Crystal  Space group  Method  Result
WRbF6  No. 2  r2SCAN+U  abs(m_spin) on W (SOC) 0.43 Bohr magnetons; net spin magnetisation including spin-orbit coupling 0.96 μB per formula unit
PuCaTlBr6  No. 163  r2SCAN+rVV10  abs(m_spin) on Pu (SOC) 4.64 Bohr magnetons; net spin magnetisation including spin-orbit coupling 4.86 μB per formula unit
InVSbF6  P3  r2SCAN+U+rVV10  abs(m_spin) on V (SOC) 2.22 Bohr magnetons; net spin magnetisation including spin-orbit coupling 3.00 μB per formula unit
HfTi2Mn9  C2/m  r²SCAN  abs(m_spin) on Ti (SOC) 0.53 Bohr magnetons